{"formula": "ZnSiAsP", "sg": "Cc, no. 9", "case": "temperature: 300", "xc": "r²SCAN", "lattice contribution to the c-axis thermal conductivity at 300 K from Boltzmann transport theory at the r2SCAN level [W/(m K)]": 24.13}
{"formula": "ZrPbO4", "sg": "P2/c, no. 13", "case": "temperature: 300, grain: 20", "xc": "r²SCAN", "lattice contribution to the c-axis thermal conductivity at 300 K from Boltzmann transport theory at the r2SCAN level [W/(m K)]": 9.99}
{"formula": "InMgAgSe3", "sg": "C2221, no. 20", "case": "temperature: 300", "xc": "r²SCAN", "lattice contribution to the c-axis thermal conductivity at 300 K from Boltzmann transport theory at the r2SCAN level [W/(m K)]": 1.41, "r2SCAN isotope effect P = (κ_pure − κ_nat)/κ_nat on the lattice thermal conductivity at 300 K [%]": 1.28}
{"formula": "Zn2TeS", "sg": "I-42d", "case": "temperature: 300", "xc": "r2SCAN+rVV10", "lattice contribution to the c-axis thermal conductivity at 300 K from Boltzmann transport theory at the r2SCAN level [W/(m K)]": 14.00}
{"formula": "SnZn3Cs2P4", "sg": "C222, no. 21", "case": "temperature: 300", "xc": "r2SCAN+rVV10", "lattice contribution to the c-axis thermal conductivity at 300 K from Boltzmann transport theory at the r2SCAN level [W/(m K)]": 2.25}
{"formula": "InCuSeS", "sg": "I212121, no. 24", "case": "temperature: 300", "xc": "r²SCAN", "lattice contribution to the c-axis thermal conductivity at 300 K from Boltzmann transport theory at the r2SCAN level [W/(m K)]": 6.16}
{"formula": "Cd4HgTe5", "sg": "I-4, no. 82", "case": "temperature: 300", "xc": "r2SCAN+rVV10", "lattice contribution to the c-axis thermal conductivity at 300 K from Boltzmann transport theory at the r2SCAN level [W/(m K)]": 1.27}
{"formula": "Y2CSe", "sg": "P63/mmc, no. 194", "case": "temperature: 300", "xc": "r²SCAN", "lattice contribution to the c-axis thermal conductivity at 300 K from Boltzmann transport theory at the r2SCAN level [W/(m K)]": 7.99}
{"formula": "Mg3CdSe4", "sg": "Pmn21", "case": "temperature: 300", "xc": "r²SCAN", "lattice contribution to the c-axis thermal conductivity at 300 K from Boltzmann transport theory at the r2SCAN level [W/(m K)]": 7.36}
{"formula": "CdCu2SiSeS3", "sg": "Pmn21, no. 31", "case": "temperature: 300", "xc": "r²SCAN", "lattice contribution to the c-axis thermal conductivity at 300 K from Boltzmann transport theory at the r2SCAN level [W/(m K)]": 3.83}
{"formula": "InSc3S6", "sg": "R3, no. 146", "xc": "r²SCAN", "lattice contribution to the c-axis thermal conductivity at 300 K from Boltzmann transport theory at the r2SCAN level [W/(m K)]": 3.13}
{"formula": "Ca2Ge3O8", "sg": "C2/m", "case": "temperature: 300", "xc": "r²SCAN", "lattice contribution to the c-axis thermal conductivity at 300 K from Boltzmann transport theory at the r2SCAN level [W/(m K)]": 9.80}
{"formula": "Sc2OSe2", "sg": "Pnma, no. 62", "case": "temperature: 300", "xc": "r²SCAN", "lattice contribution to the c-axis thermal conductivity at 300 K from Boltzmann transport theory at the r2SCAN level [W/(m K)]": 2.69}
{"formula": "GaZn2O2N", "sg": "P63mc, no. 186", "case": "temperature: 300, grain: 20", "xc": "r²SCAN", "lattice contribution to the c-axis thermal conductivity at 300 K from Boltzmann transport theory at the r2SCAN level [W/(m K)]": 35.90}
{"formula": "wurtzite-stannite Cu2CdGeS4", "sg": "Pmn21", "xc": "r²SCAN", "lattice contribution to the c-axis thermal conductivity at 300 K from Boltzmann transport theory at the r2SCAN level [W/(m K)]": 4.73}
{"formula": "CdMgTe2", "sg": "I-42d, no. 122", "case": "temperature: 300", "xc": "r2SCAN+rVV10", "lattice contribution to the c-axis thermal conductivity at 300 K from Boltzmann transport theory at the r2SCAN level [W/(m K)]": 4.53}